RuAl2 (Fddd), Al vacancy | DD-RSH-CAM | acceptor ionization energy (0/1-) 0.00 eV | (0/1-) CTL below the CBM 0.36 eV | (1-/2-) CTL above the VBM 0.00 eV | (1-/2-) CTL below the CBM 0.36 eV | (2-/3-) CTL above the VBM 0.02 eV | (2-/3-) CTL below the CBM 0.35 eV
4H-SiC (P63mc), interstitial C next to interstitial F | r2SCAN meta-GGA (remark: the host may rearrange around C_i–F_i(+3); the host may rearrange around C_i–F_i(+1)) | (3+/1+) CTL above the VBM 0.23 eV
Gd3AlO6(110) surface (Cmc21), O termination above Gd, O and Al | r2SCAN meta-GGA | surface energy σ 1.07 J m-2
Hf0.5Ta1.5Si (I4/mcm), random alloy | r2SCAN meta-GGA | heat of formation -0.65 eV per atom
InGaZnO4 (IGZO) (P2/m), Sn substituting for In paired with Hf substituting for In, an ordered alloy | HSE06 hybrid DFT | binding energy of the complex (> 0 is attractive) for Fermi level at the valence band maximum -0.27 eV | binding energy of the complex (> 0 is attractive) for Fermi level in the middle of the gap -0.27 eV | binding energy of the complex (> 0 is attractive) for Fermi level at the conduction band minimum -0.27 eV | binding energy of the complex (> 0 is attractive) for neutral defects -0.27 eV
TmBe13(111) surface (Fm-3c), a half-occupied layer of Be termination above 3 Be and Tm | r2SCAN meta-GGA | work function φ 4.36 eV
AgCu3F9(001) surface (P21/m), 2 F termination above Ag | r2SCAN meta-GGA | outward shift δz of outer F atoms with respect to mid-slab -0.10 Å
monoclinic HfO2 (P21/c), Ca on Hf's site next to Zr on Hf's site | HSE06 hybrid DFT (remark: the host may rearrange around Ca_Hf–Zr_Hf(0); the host may rearrange around Ca_Hf(0)) | binding energy of the complex (> 0 is attractive) for Ca_Hf (q = 0) + Zr_Hf (q = 0) ⇌ (Ca_Hf–Zr_Hf) (q = 0) 0.03 eV
Sc2TeSe2 (Immm), Mn on Sc's site | r²SCAN+rVV10 with HSE06 band edges | spectral width of the emission at T = 300 K (e⁻ capture, initial q = 0) 0.31 eV
Sn(SeO3)2 (P21/c), N on O's site, site 4e at 0.35 0.65 0.58 | HSE06 hybrid DFT | (3+/2+) CTL above the VBM 0.81 eV | (3+/2+) CTL below the CBM 4.14 eV | (2+/1+) CTL above the VBM 1.32 eV | (2+/1+) CTL below the CBM 3.63 eV | (1+/0) CTL above the VBM 1.63 eV | donor ionization energy (1+/0) 3.32 eV
1T-tin diselenide(0001) surface, Se termination above Sn | r²SCAN+rVV10 | surface energy σ 0.14 J m-2
HfSiO4 (hafnium silicate) (I41/amd), N substituting for O paired with Al substituting for Si | HSE06 hybrid DFT (remark: Al_Si–N_O(+4) has rearranged away from the named sites) | net spin moment at charge +4 0 μB
YRh4B4(001) surface (P42/nmc), a half-occupied layer of Y termination above Rh2B2 | r2SCAN meta-GGA | mean tensile surface stress (τ_11 + τ_22)/2 2.0 N/m
MgCuAs (P4/nmm), antisite Mg on the Cu sublattice | HSE06 hybrid DFT (remark: further charges may be stable) | (1+/0) CTL above the VBM 0.22 eV | donor ionization energy (1+/0) 0.01 eV
Fe5B2P (I4/mcm), (001) surface, ending in P over 2 Fe and, on the other side, ending in 2 Fe over FeB2 | r2SCAN meta-GGA | mean surface energy γ 1.93 J m-2 | mean tensile surface stress averaged over in-plane directions 1.3 N/m
BaY2Si2O7F2 (P-1), Al on Si's site, site 2i at 0.27 0.93 0.22, in the growth that favours it most | r²SCAN with HSE06 band edges (remark: further charges may be stable) | formation energy in the 0 charge state with the Fermi level at the valence band maximum 1.78 eV | formation energy in the -1 charge state with the Fermi level at the valence band maximum 3.23 eV
Sr2LaGaO5 (Fmmm), O vacancy, site 8e at 0.25 0.25 0 | DD-RSH-CAM (remark: further charges may be stable) | (2+/1+) CTL above the VBM 4.39 eV | (2+/1+) CTL below the CBM 1.91 eV | (1+/0) CTL above the VBM 5.26 eV | donor ionization energy (1+/0) 1.04 eV
tetrarooseveltite (bismuth arsenate), (101) surface, Bi termination above O, from the bulk band edges | r2SCAN meta-GGA | electron affinity χ 2.99 eV
ZnRhF5 (C2/c), H in an interstitial position | HSE06 hybrid DFT | (1+/0) CTL above the VBM 2.38 eV | donor ionization energy (1+/0) 0.85 eV | acceptor ionization energy (0/1-) 3.00 eV | (0/1-) CTL below the CBM 0.23 eV
Ni2P (P-62m), (0001) surface, ending in Ni3P over Ni3P2 and, on the other side, ending in Ni3P2 over Ni3P | r2SCAN meta-GGA | mean surface energy γ 1.45 J m-2 | mean tensile surface stress averaged over in-plane directions 0.8 N/m
BaNi2Si(001) surface (Pmmn), Ba termination above Ni2Si | r2SCAN meta-GGA | work function φ 1.57 eV
Sr3AuSn3(010) surface (C2/m), Sr3AuSn3 termination above Sr3AuSn3 | r2SCAN meta-GGA | outward shift δz of outer Sn atoms with respect to mid-slab 0.05 Å | outward shift δz of outer Au atoms with respect to mid-slab -0.38 Å
akimotoite (magnesium metasilicate), Ni substituting for Mg | r²SCAN with HSE06 band edges | (2+/1+) CTL above the VBM 1.14 eV | (2+/1+) CTL below the CBM 6.99 eV | (1+/0) CTL above the VBM 1.54 eV | donor ionization energy (1+/0) 6.60 eV | acceptor ionization energy (0/1-) 6.04 eV | (0/1-) CTL below the CBM 2.10 eV
C6H6CdN10O2S(102) surface (P-1), N termination above C2H2N | r²SCAN+rVV10 | surface energy σ 0.37 J m-2
LaY3Se6 (P21/m), (001) surface, ending in Se over YSe, from the bulk band edges | HSE06 hybrid DFT | electron affinity χ 3.80 eV
Co2FeAl (Fm-3m), dilute Ga impurity | r2SCAN meta-GGA (remark: it replaces Al; with a chemical potential of -1.12 eV for the replaced atom) | heat of solution with respect to the pure elemental solute -0.56 eV
ordered Hf0.875Ti0.125O2 (P1), Ti vacancy | r²SCAN with HSE06 band edges | unpaired electron number in the q = -4 state 0.00
hexagonal La2O3 (P-3m1), Hf on La's site next to N on O's site | HSE06 hybrid DFT (remark: the host may rearrange around Hf_La–N_O(+6); Hf_La–N_O(+6) may not be converged; the host may rearrange around N_O(+7); N_O(+7) may not be converged) | binding energy of the complex (> 0 is attractive) for Fermi level at the host's own trapped hole's level -0.14 eV
Ba2Yb(BO3)2Cl(001) surface (P21/m), Ba termination above Cl, from the bulk band edges | HSE06 hybrid DFT | ionization potential (IP) 5.54 eV
CsCl-type LaZn(111) surface (Pm-3m), a half-occupied layer of Zn termination above La | r2SCAN meta-GGA | surface energy σ 0.98 J m-2
TiV2S6 (C2/m) | r²SCAN+rVV10 | theoretical single-layer band gap 0.00 eV
LaPt2In(0001) surface (P63/mmc), Pt termination above In | r2SCAN meta-GGA | work function φ 4.54 eV